LDA run on MgHgSe2 [I-42d], (110) surface, 10.6 Å film finished: ionization potential (IP) = 5.96 eV
HSE run on Ba4SeTe3 [Pmmm, No. 47], Sb substituting for Te (Sb_Te) (site 2 of 2), site fraction 1/12 finished: a-axis lattice constant = 4.875 angstrom, cell parameter along the b axis = 6.973 angstrom, lattice constant c = 9.894 angstrom, average bond length at the dopant site (6 nearest neighbors) = 3.502 angstrom, atomic volume change ΔΩ/Ω0 = 0.261 %
r²SCAN run on intermetallic BaCo2Ga9 [P6/mmm, No. 191], neutral N interstitial (N_i), 24-atom cell, chemical potentials of the pure elements finished: E_form = 0.63 eV
PET-OMat-S (machine-learned potential) run on zirconium titanium cobalt germanide (ZrTiCo2Ge2) [Pmn21, No. 31] finished: average volume per atom = 14.8 Å^3/atom